| crystal | symmetry | theory | calculated direct band gap [eV] |
|---|---|---|---|
| K₃Na₃Sc₂In₄O₁₂ | No. 164 | HSE06 | 3.84 |